DFT results

freestanding (110)-oriented monoclinic ZrO₂ (P21/c) thin film with a thickness of 8 cation layers, substitutional NH on O sites, 3 per side per 39 Å² cell
functional: PBEsol on r²SCAN+rVV10 geometries
remark: not checked against measurements
surface energy (mean of both faces, relative to the crystal and free NH3 and H2O at 0 K): 2.7 J/m²
energy relative to the bulk monoclinic (P21/c) phase and free NH3 and H2O at 0 K: 800.6 meV per cation
energy change from the bare film (per O replaced by NH, taking up NH3 and giving off H2O, negative if favorable): 1.034 eV

a free-standing (100) film of 10 cation layers cut from tetragonal (P42/nmc) HfO2, indexed on a 3.6 × 3.6 × 5.2 Å cell, bare
functional: r²SCAN+rVV10
remark: not checked against measurements; it may have no barrier to the lower form; only metastable
surface energy (mean of both faces): 2.0 J/m²
energy relative to the bulk monoclinic (P21/c) phase: 581.6 meV per cation
energy above the lowest structure found for this film: 70 meV per cation
magnitude of the difference between its faces' vacuum levels: 0.00 eV

freestanding (1̄01)-oriented monoclinic Hf₀.₅Zr₀.₅O₂ (P21/c) thin film with a thickness of 8 cation layers, hafnium and zirconium occupying alternate planes, 3 HCl added to each face of the 35 Å² cell
functional: r²SCAN on r²SCAN+rVV10 geometries
remark: not checked against measurements
surface energy (mean of both faces, relative to the crystal and free HCl at 0 K): -0.2 J/m²
energy relative to the bulk monoclinic (P21/c) phase and free HCl at 0 K: -61.3 meV per cation
energy change from the bare film (per HCl taken up, negative if favorable): -1.277 eV